With LAK on r2SCAN geometries, we obtain for an O atom (bonded to 1 In, 1 Ga and 2 Zn; 3.46 Å from the defect) at an O vacancy holding one H (charge -1; as H on metal; the missing O was bonded to 1 In, 1 Ga and 1 Zn; nearest metals Zn at 1.5 Å, Ga at 1.9 Å, In at 2.2 Å, Zn at 2.7 Å and In at 3.1 Å) in low-density a-InGaZnO₄ (ρ = 5.24 g/cm³) (remark: such values missed their lab check; a learned potential made the glass; metals trap two of the electrons, and in HSE06 such forms are almost never as stable as charge +1) a ¹⁷O QCC (C_Q) of 2.69 MHz.